Calculated properties

cubic Ba3MgO4 in Pm-3m by LDA (VWN) (remark: doubtful: it includes the strain energy of another functional's geometry) → ΔH_mix relative to MgO (Fm-3m) and BaO (Fm-3m) 371.5 meV atom⁻¹